Computed values

compound	system	functional	remark	result
amorphous In-Zn oxide (In:Zn = 1:2)	O atom (neighbours In at 2.09 Å (which has 5 O), In at 2.22 Å (6 O), In at 2.29 Å (6 O), In at 2.31 Å (6 O)), defect-free, quenched sample 6, 1 eV broadening, energy scale calibrated to ZnO's measured peak	r2SCAN with a full core hole	not checked against measurements; a learned potential made the glass	peak cross-section of the O K-edge absorption (1st of 2 peaks) 1.10 Mb; peak cross-section of the O K-edge absorption (2nd of 2 peaks) 0.86 Mb
amorphous Ga-Zn oxide (Ga:Zn = 1:1)	O atom (neighbours Ga at 1.84 Å (which has 4 O), Zn at 1.99 Å (5 O), Zn at 2.05 Å (4 O), Zn at 2.11 Å (4 O)), defect-free, quenched sample 7, 1 eV broadening, energy scale calibrated to ZnO's measured peak	r2SCAN with half a core hole	not checked against measurements; a learned potential made the glass	peak cross-section of the O K-edge absorption (1st of 2 peaks) 1.24 Mb; peak cross-section of the O K-edge absorption (2nd of 2 peaks) 0.87 Mb
amorphous In-Ga-Zn-O (In:Ga:Zn = 2:1:3)	O atom (neighbours Zn at 1.89 Å (which has 5 O), Ga at 1.92 Å (4 O), Zn at 1.97 Å (4 O), In at 2.45 Å (6 O); 3.93 Å from the defect) at an O vacancy (charge +2; the missing O was bonded to 2 In, 1 Ga and 1 Zn; nearest metals In at 2.2 Å, Ga at 2.3 Å, In at 2.3 Å, Zn at 2.9 Å and Zn at 3.4 Å), broadening of 1 eV, energy axis shifted so the ZnO peak matches experiment	r2SCAN with half a core hole	not checked against measurements; a learned potential made the glass; includes a lasting rearrangement of the glass	peak cross-section of the O K-edge absorption (1st of 3 peaks) 0.77 Mb; peak cross-section of the O K-edge absorption (2nd of 3 peaks) 1.21 Mb; peak cross-section of the O K-edge absorption (3rd of 3 peaks) 0.57 Mb
indium gallium oxide (amorphous, 1 In per 5 Ga)	O atom (neighbours Ga at 1.85 Å (which has 4 O), Ga at 1.87 Å (5 O), Ga at 1.93 Å (5 O)), no defects, quench #3, broadening = 1 eV, energy calibrated to expt. ZnO peak	LAK with a full core hole on r2SCAN geometries	not checked against measurements; a learned potential made the glass	peak cross-section of the O K-edge absorption (1st of 2 peaks) 0.95 Mb; peak cross-section of the O K-edge absorption (2nd of 2 peaks) 1.11 Mb
amorphous In-Ga-Zn oxide (In:Ga:Zn = 3:2:1)	O atom (neighbours Ga at 1.93 Å (which has 4 O), In at 2.18 Å (6 O), In at 2.26 Å (4 O), In at 2.27 Å (6 O); 2.56 Å from the defect) at an O vacancy (charge 0; the missing O was bonded to 2 In and 1 Ga; nearest metals In at 1.5 Å, In at 1.8 Å, Ga at 2.2 Å, In at 3.6 Å and Ga at 3.7 Å), 1 eV broadening, energy scale calibrated to ZnO's measured peak	r2SCAN with half a core hole	not checked against measurements; a learned potential made the glass; the structure isn't a minimum in HSE06	peak cross-section of the O K-edge absorption (1st of 2 peaks) 0.93 Mb; peak cross-section of the O K-edge absorption (2nd of 2 peaks) 1.09 Mb
amorphous In-Ga-Zn-O (In:Ga:Zn = 2:3:1)	O atom (neighbours Ga at 1.83 Å (which has 4 O), Ga at 1.91 Å (5 O), Zn at 1.91 Å (4 O); 1.79 Å from the defect) at an O vacancy (charge +2; the missing O was bonded to 1 In, 1 Ga and 1 Zn; nearest metals Zn at 1.7 Å, Ga at 1.9 Å, In at 2.3 Å, Ga at 3.5 Å and Ga at 3.8 Å), broadening of 1 eV, energy axis shifted so the ZnO peak matches experiment	r2SCAN with half a core hole	not checked against measurements; a learned potential made the glass	peak cross-section of the O K-edge absorption (1st of 3 peaks) 1.54 Mb; peak cross-section of the O K-edge absorption (2nd of 3 peaks) 0.93 Mb; peak cross-section of the O K-edge absorption (3rd of 3 peaks) 0.66 Mb
reduced-density amorphous InGaZnO$_{4}$ (ρ = 5.53 g cm⁻³)	O atom (neighbours Zn at 1.89 Å (which has 4 O), In at 2.06 Å (6 O), In at 2.11 Å (6 O)), no defects, quench #8, broadening = 1 eV, energy calibrated to expt. ZnO peak	r2SCAN with a full core hole	not checked against measurements; a learned potential made the glass	peak cross-section of the O K-edge absorption (1st of 2 peaks) 1.06 Mb; peak cross-section of the O K-edge absorption (2nd of 2 peaks) 0.81 Mb
gallium zinc oxide (amorphous, 2 Ga per 1 Zn)	O atom (neighbours Ga at 1.85 Å (which has 5 O), Ga at 1.86 Å (5 O), Zn at 1.87 Å (4 O)), no defects, quench #2, broadening = 1 eV, energy calibrated to expt. ZnO peak	r2SCAN with a full core hole	not checked against measurements; a learned potential made the glass	peak cross-section of the O K-edge absorption (1st of 3 peaks) 1.23 Mb; peak cross-section of the O K-edge absorption (2nd of 3 peaks) 0.66 Mb; peak cross-section of the O K-edge absorption (3rd of 3 peaks) 0.42 Mb
gallium zinc oxide (amorphous, 1 Ga per 2 Zn)	O atom (neighbours Ga at 1.84 Å (which has 4 O), Ga at 1.88 Å (4 O), Ga at 1.96 Å (5 O)), no defects, quench #5, broadening = 1 eV, energy calibrated to expt. ZnO peak	LAK with a full core hole on r2SCAN geometries	not checked against measurements; a learned potential made the glass	peak cross-section of the O K-edge absorption (1st of 2 peaks) 1.34 Mb; peak cross-section of the O K-edge absorption (2nd of 2 peaks) 0.92 Mb
amorphous In-Ga-Zn-O (In:Ga:Zn = 1:4:1)	O atom (neighbours Zn at 1.88 Å (which has 4 O), Ga at 1.88 Å (4 O), Ga at 1.90 Å (5 O); 2.03 Å from the defect) at an O vacancy (charge +2; the missing O was bonded to 1 In, 2 Ga and 1 Zn; nearest metals Ga at 1.9 Å, Zn at 2.2 Å, In at 2.3 Å, Ga at 2.4 Å and Ga at 3.5 Å), broadening of 1 eV, energy axis shifted so the ZnO peak matches experiment	r2SCAN with a full core hole	not checked against measurements; a learned potential made the glass; includes a lasting rearrangement of the glass	peak cross-section of the O K-edge absorption (1st of 3 peaks) 1.28 Mb; peak cross-section of the O K-edge absorption (2nd of 3 peaks) 0.74 Mb; peak cross-section of the O K-edge absorption (3rd of 3 peaks) 0.54 Mb
indium gallium oxide (amorphous, 1 In per 2 Ga)	O atom (neighbours Ga at 1.90 Å (which has 5 O), In at 2.04 Å (6 O), In at 2.07 Å (5 O); 3.62 Å from the defect) at an O vacancy (charge 0; the missing O was bonded to 1 In and 2 Ga; nearest metals Ga at 1.4 Å, Ga at 2.0 Å, In at 2.1 Å, Ga at 3.4 Å and Ga at 3.4 Å), broadening of 1 eV, energy axis shifted so the ZnO peak matches experiment	r2SCAN with a full core hole	not checked against measurements; a learned potential made the glass	peak cross-section of the O K-edge absorption (1st of 2 peaks) 0.74 Mb; peak cross-section of the O K-edge absorption (2nd of 2 peaks) 1.14 Mb
gallium zinc oxide (amorphous, 1 Ga per 5 Zn)	mean spectrum of 8 random O atoms, no defects, quench #4, broadening = 1 eV, energy calibrated to expt. ZnO peak	r2SCAN with a full core hole	not checked against measurements; a learned potential made the glass	peak cross-section of the O K-edge absorption (the only peak) 1.09 Mb
gallium zinc oxide (amorphous, 5 Ga per 1 Zn)	O atom (neighbours Ga at 1.86 Å (which has 4 O), Ga at 1.86 Å (4 O), Ga at 1.97 Å (4 O); 2.4 Å from the defect) at an O vacancy (charge 0; the missing O was bonded to 3 Ga; nearest metals Ga at 1.4 Å, Ga at 1.6 Å, Ga at 2.0 Å, Ga at 2.8 Å and Zn at 3.1 Å), broadening of 1 eV, energy axis shifted so the ZnO peak matches experiment	r2SCAN with a full core hole	not checked against measurements; a learned potential made the glass	peak cross-section of the O K-edge absorption (1st of 2 peaks) 1.35 Mb; peak cross-section of the O K-edge absorption (2nd of 2 peaks) 1.03 Mb
amorphous In-Ga-Zn-O (In:Ga:Zn = 1:3:2)	O atom (neighbours Ga at 1.87 Å (which has 4 O), Zn at 2.13 Å (5 O), Ga at 2.19 Å (5 O), In at 2.26 Å (6 O); 2.6 Å from the defect) at an O vacancy (charge +2; the missing O was bonded to 1 In and 2 Ga; nearest metals In at 2.2 Å, Ga at 2.4 Å, Ga at 2.8 Å, Ga at 2.9 Å and Zn at 3.0 Å), broadening of 1 eV, energy axis shifted so the ZnO peak matches experiment	r2SCAN with a full core hole	not checked against measurements; a learned potential made the glass	peak cross-section of the O K-edge absorption (1st of 5 peaks) 1.26 Mb; peak cross-section of the O K-edge absorption (2nd of 5 peaks) 0.56 Mb; peak cross-section of the O K-edge absorption (3rd of 5 peaks) 0.77 Mb; peak cross-section of the O K-edge absorption (4th of 5 peaks) 0.66 Mb; peak cross-section of the O K-edge absorption (5th of 5 peaks) 0.39 Mb
amorphous In-Ga-Zn oxide (In:Ga:Zn = 1:3:6)	O atom (neighbours Ga at 1.86 Å (which has 4 O), Ga at 1.88 Å (4 O), Zn at 1.90 Å (4 O)), defect-free, quenched sample 5, 1 eV broadening, energy scale calibrated to ZnO's measured peak	LAK with a full core hole on r2SCAN geometries	not checked against measurements; a learned potential made the glass	peak cross-section of the O K-edge absorption (1st of 2 peaks) 1.18 Mb; peak cross-section of the O K-edge absorption (2nd of 2 peaks) 0.38 Mb
amorphous In-Ga-Zn-O (In:Ga:Zn = 4:1:1)	mean spectrum of 8 random O atoms, no defects, quench #7, broadening = 1 eV, energy calibrated to expt. ZnO peak	r2SCAN with half a core hole	not checked against measurements; a learned potential made the glass	peak cross-section of the O K-edge absorption (1st of 2 peaks) 0.92 Mb; peak cross-section of the O K-edge absorption (2nd of 2 peaks) 0.90 Mb
amorphous In-Ga oxide (In:Ga = 3:1)	O atom (neighbours Ga at 1.90 Å (which has 5 O), In at 2.12 Å (5 O), In at 2.18 Å (6 O)), defect-free, quenched sample 8, 1 eV broadening, energy scale calibrated to ZnO's measured peak	r2SCAN with a full core hole	not checked against measurements; a learned potential made the glass	peak cross-section of the O K-edge absorption (1st of 4 peaks) 1.18 Mb; peak cross-section of the O K-edge absorption (2nd of 4 peaks) 0.76 Mb; peak cross-section of the O K-edge absorption (3rd of 4 peaks) 0.75 Mb; peak cross-section of the O K-edge absorption (4th of 4 peaks) 0.39 Mb
indium zinc oxide (amorphous, 2 In per 1 Zn)	O atom (neighbours Zn at 2.04 Å (which has 4 O), In at 2.11 Å (5 O), In at 2.18 Å (6 O)), no defects, quench #4, broadening = 1 eV, energy calibrated to expt. ZnO peak	r2SCAN with half a core hole	not checked against measurements; a learned potential made the glass	peak cross-section of the O K-edge absorption (1st of 4 peaks) 1.05 Mb; peak cross-section of the O K-edge absorption (2nd of 4 peaks) 0.77 Mb; peak cross-section of the O K-edge absorption (3rd of 4 peaks) 0.84 Mb; peak cross-section of the O K-edge absorption (4th of 4 peaks) 0.50 Mb
indium gallium oxide (amorphous, 2 In per 1 Ga)	O atom (neighbours Ga at 1.97 Å (which has 4 O), In at 2.17 Å (5 O), In at 2.22 Å (6 O), In at 2.24 Å (5 O); 2.65 Å from the defect) at an O vacancy (charge 0; the missing O was bonded to 4 In; nearest metals In at 1.8 Å, In at 1.9 Å, In at 2.4 Å, In at 2.5 Å and Ga at 3.5 Å), broadening of 1 eV, energy axis shifted so the ZnO peak matches experiment	r2SCAN with half a core hole	not checked against measurements; a learned potential made the glass	peak cross-section of the O K-edge absorption (1st of 3 peaks) 1.45 Mb; peak cross-section of the O K-edge absorption (2nd of 3 peaks) 0.84 Mb; peak cross-section of the O K-edge absorption (3rd of 3 peaks) 0.44 Mb
indium zinc oxide (amorphous, 1 In per 1 Zn)	O atom (neighbours Zn at 2.10 Å (which has 4 O), In at 2.19 Å (5 O), Zn at 2.21 Å (5 O), In at 2.30 Å (6 O); 2.35 Å from the defect) at an O vacancy (charge +2; the missing O was bonded to 2 In and 2 Zn; nearest metals Zn at 2.1 Å, In at 2.3 Å, Zn at 2.5 Å, In at 3.0 Å and In at 3.6 Å), broadening of 1 eV, energy axis shifted so the ZnO peak matches experiment	LAK with a full core hole on r2SCAN geometries	not checked against measurements; a learned potential made the glass; includes a lasting rearrangement of the glass	peak cross-section of the O K-edge absorption (1st of 2 peaks) 1.18 Mb; peak cross-section of the O K-edge absorption (2nd of 2 peaks) 0.63 Mb
amorphous In-Ga-Zn-O (In:Ga:Zn = 1:1:2)	O atom (neighbours Zn at 1.97 Å (which has 4 O), Zn at 2.03 Å (4 O), In at 2.08 Å (5 O), In at 2.15 Å (5 O)), no defects, quench #8, broadening = 1 eV, energy calibrated to expt. ZnO peak	r2SCAN with half a core hole	not checked against measurements; a learned potential made the glass	peak cross-section of the O K-edge absorption (1st of 3 peaks) 0.88 Mb; peak cross-section of the O K-edge absorption (2nd of 3 peaks) 1.16 Mb; peak cross-section of the O K-edge absorption (3rd of 3 peaks) 0.57 Mb
amorphous In-Ga-Zn-O (In:Ga:Zn = 10:1:1)	O atom (of a hydroxyl; neighbours Zn at 2.05 Å (which has 5 O), In at 2.26 Å (6 O), In at 2.27 Å (6 O); H at 0.968 Å; 0.97 Å from the defect) at interstitial H (charge +1; as a hydroxyl; nearest metals Zn at 2.5 Å, In at 2.7 Å, In at 2.8 Å, In at 2.8 Å and In at 3.4 Å), broadening of 1 eV, energy axis shifted so the ZnO peak matches experiment	r2SCAN with a full core hole	not checked against measurements; a learned potential made the glass	peak cross-section of the O K-edge absorption (1st of 2 peaks) 1.27 Mb; peak cross-section of the O K-edge absorption (2nd of 2 peaks) 0.81 Mb